Simulation summary

Compound, Space group, System, Theory, Remark, Result
A-site-ordered spinel LiInCr4S8, -, -, Boltzmann equation in r²SCAN, without scattering by spins, "lattice thermal conductivity anisotropy ratio κ_max/κ_min at room temperature (BTE, r2SCAN) 1.00; lattice thermal conductivity along the least conductive direction at room temperature (BTE, r2SCAN) 15.23 W/m-K; r²SCAN-calculated mean κ_ph at room temperature 15.2 W/m-K"
ordered MgSe0.5S0.5, R-3m, "temperature: 600, bands: hse06, carriers: electrons, doping: 19", r²SCAN's bands fitted to HSE06's (with spin-orbit coupling), -, input bandgap (HSE06+SOC) 2.77 eV
Pd2Au3In3, P-62m, -, r²SCAN+rVV10, -, shear modulus 40 GPa; Young's modulus 108 GPa
In3Te2 (0001), R-3m, -, r²SCAN, -, surface energy γ 0.24 J/m^2
MgSnP2, I-42d, -, ensemble Monte Carlo (on r²SCAN's valleys corrected by HSE06), -, average electron velocity over the first 50 nm at 100 kV/cm 1.51 10⁷ cm/s; drift velocity of electrons in an electric field of 100 kV/cm 0.71 10⁷ cm/s
TlCuHfSe3, Cmcm, -, r²SCAN, -, E_form -1.00 eV atom⁻¹
LaMoO3, Pnma, temperature: 300, Boltzmann equation in r²SCAN+U, -, mean relative phonon linewidth at room temperature (r2SCAN+U) 2.2 %; wave-like tunneling fraction of the lattice thermal conductivity at room temperature from the Boltzmann transport equation with r2SCAN+U 7.19 %
HgSnAs2 (211), I-42d, -, r²SCAN+rVV10, -, surface energy γ 0.58 J/m^2